DFT results

| Formula | Space group | Functional | Result |
|---|---|---|---|
| monoclinic Al$_{3}$Ca$_{2}$Pt$_{2}$Sn | Cm, monoclinic | r2SCAN meta-GGA | single-crystal elastic constant C44 76.8 GPa; single-crystal elastic constant C55 44.0 GPa; single-crystal elastic constant C66 41.8 GPa; single-crystal elastic constant C15 -2.6 GPa; single-crystal elastic constant C25 1.5 GPa; single-crystal elastic constant C35 1.3 GPa |
| Mo4SiB | P4/mcc | r2SCAN meta-GGA | single-crystal elastic constant C11 464 GPa; single-crystal elastic constant C12 179 GPa; single-crystal elastic constant C13 196 GPa; single-crystal elastic constant C33 428 GPa; single-crystal elastic constant C44 157 GPa; single-crystal elastic constant C66 161 GPa |